Computed values

Formula, Symmetry, System, Theory, Result
Li2RaGeSe4, I-42m, "-2.4% uniaxial strain along [100], other dimensions held", PET-MAD-S 1.6 (machine-learned potential), E(ε) − E(0) 2.798 meV/atom; σ_uniaxial (tensile > 0) -1.433 GPa
Li6UO6, R-3m, "+3% uniaxial strain along [1-100], other dimensions held", DFT-r2SCAN, E(ε) − E(0) 4.688 meV/atom; σ_uniaxial (tensile > 0) 4.326 GPa
La3Li2Sn2, Immm, +2.4% biaxial strain in the (001) plane, PET-MAD-S 1.6 (machine-learned potential), E(ε) − E(0) 9.096 meV/atom; mean in-plane normal stress in the tension-positive convention 2.015 GPa
La2InO2, I4/mmm, "+1.6% biaxial strain in the (001) plane, other dimensions held", r²SCAN+SOC, E(ε) − E(0) 5.442 meV/atom; mean in-plane normal stress in the tension-positive convention 2.067 GPa
Zn2PN3, Cmc21, +2% biaxial strain in the (001) plane, DFT-PBEsol, E(ε) − E(0) 8.945 meV/atom; mean in-plane normal stress in the tension-positive convention 7.264 GPa
Cs2GeCl5Br, I4mm, "+3% uniaxial strain along [001], other dimensions held", PET-OMAD-S (machine-learned potential), E(ε) − E(0) 1.233 meV/atom; σ_uniaxial (tensile > 0) 0.437 GPa
Sc2Co3Ir3B4, P6/mmm, +2.25% shear strain between [1-100] and [0001], CHGNet 0.3.0 (machine-learned potential), E(ε) − E(0) 1.014 meV/atom; shearing stress (τ) 1.261 GPa
WTeO6, Cmmm, "+1.6% biaxial strain in the (100) plane, other dimensions held", DFT-PBEsol, E(ε) − E(0) 10.43 meV/atom; mean in-plane normal stress in the tension-positive convention 7.132 GPa
GeSi5, P-3m1, +2% uniaxial strain along [0001], Tersoff (force field), E(ε) − E(0) 4.121 meV/atom; σ_uniaxial (tensile > 0) 3.229 GPa
W4Mo3, R-3m, +2.4% biaxial strain in the (0001) plane, PET-MAD-S 1.6 (machine-learned potential), E(ε) − E(0) 21.41 meV/atom; mean in-plane normal stress in the tension-positive convention 8.961 GPa
Ca2MoSeO8, I-4, +3.6% shear strain between [110] and [001], DFT-PBEsol, E(ε) − E(0) 1.813 meV/atom; shearing stress (τ) 1.282 GPa
Zr3GeO8, I-42m, +1.6% uniaxial strain along [001], PET-OMAD-S (machine-learned potential), E(ε) − E(0) 2.317 meV/atom; σ_uniaxial (tensile > 0) 4.192 GPa
Ba2SrTi3O9, Cm, +1.5% shear strain between [001] and [100], PET-OMat-S+D3(BJ) (machine-learned potential), E(ε) − E(0) 0.977 meV/atom; shearing stress (τ) 1.612 GPa
BaNiF6, R-3m, +4.5% biaxial strain in the (0001) plane, DFT-r2SCAN, E(ε) − E(0) 14.08 meV/atom; mean in-plane normal stress in the tension-positive convention 3.722 GPa
wolframite-type GaTaO4, -, "+3% biaxial strain in the (001) plane, other dimensions held", MACE-MPA-0+D3(BJ) (machine-learned potential), E(ε) − E(0) 25.03 meV/atom; mean in-plane normal stress in the tension-positive convention 11.36 GPa
CoIn2, Fddd, +1.5% uniaxial strain along [001], MACE-MPA-0 (machine-learned potential), E(ε) − E(0) 1.712 meV/atom; σ_uniaxial (tensile > 0) 1.962 GPa